First-principles data

- Na3PtIn3O8 (space group C2/m, no. 12), ion: Cr3+, site: Pt: NEVPT2 position of the Cr³⁺ ⁴T_2 absorption band 1.862 eV, energy of the ⁴T1(F) ligand-field band of trivalent chromium 2.85 eV
- (11-20) SrBiFeTiO6 surface (space group R3, no. 146): r2SCAN+U+rVV10 (remark: a learned potential puts a cut that couldn't be used 0.14 J/m² lower) electron affinity (semilocal DFT) 3.89 eV, semi-local DFT ionization potential (IP) 6.58 eV
- (111) face-centered cubic Ni surface: r²SCAN work function Φ 4.88 eV [experiment: work function = 5.22 eV (fcc, single crystal, (111) face, thermionic emission)]
- Sr3Lu4O9 (space group R3, no. 146): r2SCAN+rVV10 compression modulus 131 GPa
- Y4ZrN5 (space group I4/m, no. 87): r²SCAN elongation ratio of the Wulff shape 1, Wulff shape flatness 1.04, area fraction of the dominant facet family in the Wulff shape 66 %, surface energy weighted by Wulff facet area fractions 1.21 J m⁻², nanoparticle formation energy (size 5 nm) -1.809 eV/atom, ECS sphericity 0.81
- BiRhSe (space group P2_13, no. 198): the study of doping limits (r2SCAN, against HSE06's band edges) E_C − E_F at the n-type doping limit -0.63 eV, p-type doping limit above the VBM -0.43 eV
- (101) La2ZnO4 surface (space group Pnma, no. 62): r2SCAN+rVV10 surface energy 0.84 J m⁻²
- YRh3C (space group Pm-3m, no. 221): r²SCAN G-modulus 82 GPa, elastic modulus 218 GPa